Calculated properties

r2SCAN+U gives MnFe₂Sb₂(PO₄)₆ (R-3, no. 148) a m* of holes parallel to the (001) plane of 8.8 m_e and a m*_h,∥c of 4.3 m_e.